Computed values

Hf2Ga (space group I4/mmm, no. 139), keeping the Ti2Ga lattice; DFT-HSE06; near-Fermi-level density of states (DOS, window half-width ≈ 0.2 eV): 0.335 states/eV per atom; average Fermi velocity: 6.619 10⁵ m/s
Pt5Pd (space group Cmmm, no. 65); DFT-PBEsol; near-Fermi-level density of states (DOS, window half-width ≈ 0.2 eV): 1.775 states/eV per atom
3R-TaS2 (space group R3m), +2% biaxial strain in the (0001) plane; optB88-vdW; near-Fermi-level density of states (DOS, window half-width ≈ 0.2 eV): 0.878 states/eV per atom; average Fermi velocity: 2.289 10⁵ m/s; elastic strain energy: 11.82 meV per atom; mean in-plane stress σ∥ (positive = tensile): 4.800 GPa
Pd2Ag3 (space group R-3m, no. 166); HISS; near-Fermi-level density of states (DOS, window half-width ≈ 0.2 eV): 0.230 states/eV per atom
VReS3Te (space group P3m1, no. 156); r2SCAN+D3(BJ) (remark: doubtful: a missing or small moment may come from starting with too little spin, or none); near-Fermi-level density of states (DOS, window half-width ≈ 0.2 eV): 0.780 states/eV per atom
nickel monoboride (space group Cmcm, no. 63), sheared by +6.75% between the [100] and [010] axes; DFT-r2SCAN; near-Fermi-level density of states (DOS, window half-width ≈ 0.2 eV): 0.275 states/eV per atom; average Fermi velocity: 4.856 10⁵ m/s; elastic strain energy: 15.52 meV per atom; shear stress component: 9.358 GPa
HfCoNiSi3 (space group R3m, no. 160), under 2 GPa; DFT-HSE06; near-Fermi-level density of states (DOS, window half-width ≈ 0.2 eV): 0.256 states/eV per atom
LaRu2GeP (space group I4mm, no. 107), keeping the SrRu2GeP lattice; MS-PBEl; near-Fermi-level density of states (DOS, window half-width ≈ 0.2 eV): 0.456 states/eV per atom
V2CAl (space group R-3m, no. 166), keeping the V2CSn lattice; optB86b-vdW; near-Fermi-level density of states (DOS, window half-width ≈ 0.2 eV): 0.953 states/eV per atom; average Fermi velocity: 2.414 10⁵ m/s
1T-germanium ditelluride; DFT (LDA); near-Fermi-level density of states (DOS, window half-width ≈ 0.2 eV): 0.536 states/eV per atom; average Fermi velocity: 11.07 10⁵ m/s
LaYCo (space group Immm, no. 71), under 4 GPa; DFT-HSE06 (remark: doubtful: the average over energy may be far from the value at the Fermi level itself, and can even change the other way); near-Fermi-level density of states (DOS, window half-width ≈ 0.2 eV): 0.623 states/eV per atom
LaZnAl (space group C2/m), on the lattice of LaNiAl; AM05 (remark: doubtful: a control may not isolate what it is meant to, or may not be quite as described); near-Fermi-level density of states (DOS, window half-width ≈ 0.2 eV): 0.414 states/eV per atom
V5Pt (space group Cmmm, no. 65); HSE12s; near-Fermi-level density of states (DOS, window half-width ≈ 0.2 eV): 0.553 states/eV per atom
hcp ruthenium metal, +2% uniaxial deformation along [1-100], cell otherwise fixed; LDA (VWN)+SOC; near-Fermi-level density of states (DOS, window half-width ≈ 0.2 eV): 0.828 states/eV per atom; average Fermi velocity: 6.317 10⁵ m/s
Pt2Au (space group I4/mmm), on the lattice of Pt2Pd; DFT-PBEsol; near-Fermi-level density of states (DOS, window half-width ≈ 0.2 eV): 1.174 states/eV per atom; average Fermi velocity: 3.958 10⁵ m/s; Drude ħω_p (rms average over x, y and z): 6.844 eV; basal-plane Drude plasma energy ħω_p: 7.041 eV; bare c-axis plasma frequency ωp,c: 6.433 eV; ρ × λ (directional average): 5.800 10⁻¹⁶ Ω m²
Mg4PtCuGe2 (space group P-6m2, no. 187); DFT-r2SCAN; near-Fermi-level density of states (DOS, window half-width ≈ 0.2 eV): 0.311 states/eV per atom
Ir2CuSn (space group Fm-3m, no. 225); DFT-PBEsol; near-Fermi-level density of states (DOS, window half-width ≈ 0.2 eV): 0.344 states/eV per atom; average Fermi velocity: 6.708 10⁵ m/s; G_Hill: 73.02 GPa; Hill-averaged Young's modulus: 198.7 GPa; C11: 285.0 GPa; C12: 213.6 GPa
AlAgZn (space group P-6m2); LAK; near-Fermi-level density of states (DOS, window half-width ≈ 0.2 eV): 0.366 states/eV per atom
HfRePtSe6 (space group P3m1, no. 156); mBEEF; near-Fermi-level density of states (DOS, window half-width ≈ 0.2 eV): 0.379 states/eV per atom; spin polarization near EF: 29.31 %; max. atomic spin moment ms: 1.543 μB
NbV2 (space group Fd-3m, no. 227); r2SCAN+rVV10; near-Fermi-level density of states (DOS, window half-width ≈ 0.2 eV): 1.496 states/eV per atom
Ba2YZrO6 (space group C2/m, no. 12), -2.4% biaxial strain parallel to (001); GAM; near-Fermi-level density of states (DOS, window half-width ≈ 0.2 eV): 1.021 states/eV per atom; elastic strain energy: 11.78 meV per atom; mean in-plane stress σ∥ (positive = tensile): -4.545 GPa
SrNiAgZn2 (space group Cmcm); DFT-PBEsol; near-Fermi-level density of states (DOS, window half-width ≈ 0.2 eV): 0.522 states/eV per atom; G_Hill: 20.13 GPa; Hill-averaged Young's modulus: 55.06 GPa; Poisson's ratio νH in the Hill approximation: 0.368; polycrystalline P-wave velocity: 3.793 km/s; isotropic aggregate VS: 1.736 km/s
HfTiMoPd (space group F-43m, no. 216), keeping the HfTiMoCu lattice; AM05; near-Fermi-level density of states (DOS, window half-width ≈ 0.2 eV): 0.437 states/eV per atom; average Fermi velocity: 3.977 10⁵ m/s
Ba3CoO6 (space group C2/m, no. 12), keeping the Ba3IrO6 lattice; optPBE-vdW; near-Fermi-level density of states (DOS, window half-width ≈ 0.2 eV): 0.816 states/eV per atom; spin polarization near EF: -98.22 %; max. atomic spin moment ms: 1.485 μB
Ta5TiC3 (space group P3m1, no. 156); r2SCAN+D3(BJ)-ATM; near-Fermi-level density of states (DOS, window half-width ≈ 0.2 eV): 0.414 states/eV per atom
Ta2Ru3 (space group I4/mmm, no. 139); DFT-PBEsol; near-Fermi-level density of states (DOS, window half-width ≈ 0.2 eV): 0.721 states/eV per atom; Drude ħω_p (rms average over x, y and z): 2.676 eV; basal-plane Drude plasma energy ħω_p: 3.002 eV; bare c-axis plasma frequency ωp,c: 1.861 eV; ρ × λ (directional average): 19.72 10⁻¹⁶ Ω m²; bulk resistivity × MFP, basal plane: 15.73 10⁻¹⁶ Ω m²
MgY3C (space group Pm-3m, no. 221), +3% uniaxial deformation along [110], cell otherwise fixed; DFT-HSE06; near-Fermi-level density of states (DOS, window half-width ≈ 0.2 eV): 0.905 states/eV per atom; elastic strain energy: 9.100 meV per atom; uniaxial stress (tension positive): 3.808 GPa
W3Se4Te2 (space group P-3m1, no. 164); PBEsol+SOC; near-Fermi-level density of states (DOS, window half-width ≈ 0.2 eV): 0.299 states/eV per atom
MnGa (space group P213, no. 198), under 5 GPa; DFT-PBEsol; near-Fermi-level density of states (DOS, window half-width ≈ 0.2 eV): 0.837 states/eV per atom; spin polarization near EF: -18.30 %; max. atomic spin moment ms: 1.856 μB
Sc2Rh3Ge (space group R-3m, no. 166); DFT-PBEsol; near-Fermi-level density of states (DOS, window half-width ≈ 0.2 eV): 0.633 states/eV per atom; G_Hill: 69.90 GPa; Hill-averaged Young's modulus: 184.9 GPa; C11: 290.5 GPa; C12: 92.60 GPa; C13: 122.5 GPa
FePtNi (space group I4mm, no. 107); AM05; near-Fermi-level density of states (DOS, window half-width ≈ 0.2 eV): 0.824 states/eV per atom; average Fermi velocity: 3.906 10⁵ m/s; spin polarization near EF: -50.36 %; max. atomic spin moment ms: 2.865 μB
MgNbCuNi (space group F-43m, no. 216), keeping the MgNbIrNi lattice; LAK; near-Fermi-level density of states (DOS, window half-width ≈ 0.2 eV): 0.488 states/eV per atom; average Fermi velocity: 2.793 10⁵ m/s; max. atomic spin moment ms: 0.036 μB